compound & space group & theory & average partial charge on yttrium by Bader partitioning [e] & average partial charge on indium by Bader partitioning [e] & average partial charge on bismuth by Bader partitioning [e] \\
\hline
BiInY2 & Cmcm & r2SCAN+rVV10 & 1.63 & -1.50 & -1.77 \\